First-principles data

crystal  symmetry  case  method  density of electronic states g(E) within roughly 0.2 eV on either side of the Fermi level [states/eV per atom]
scandium tin oxide Sc$_6$Sn$_2$O  P-3m1  (0001) slab, 10.2 Å film  PBEsol  1.335